Simulation summary

Formula, Space group, Method, Remark, Surface energy σ [J m-2]
monoclinic Ti3SnO8 (101), P2/m, r²SCAN, -, 0.58
tetragonal HgCdTe2 (001), P-4m2, r2SCAN+rVV10, may be polar, 1.05